Calculated properties

According to r2SCAN, tetragonal strontium zirconate (at 12 GPa) has a theoretical minimum direct band gap of 4.420 eV.
According to r2SCAN, the zinc molybdenum oxide Zn₂MoO₅ (C2, #5) has an E_form of -1.80 eV/atom.